Simulation summary

r2SCAN gives the recoil ejection of Ti from the surface of initially bare TiN(100), then modified (N replaced by O: 11.2 per nm²) (kick along the outward normal to the Ti atom, which has 5 Ti-O bonds to the surface and lies 0.88 Å below the highest atom, 0.71 nm² cell at 0 K) a mean Ti–O anchoring bond length, pre-kick of 2.15 Å, a pre-kick Bader charge of the kicked Ti of 1.43 e and a mean partial charge from Bader analysis on the oxygen attached to it before momentum transfer of -1.41 e.